Simulation summary

Calculations on the (100) face of HoRu₂Si₂ (I4/mmm) (4.1 Å thick film) with HSE06 yield a WF of 4.3 eV.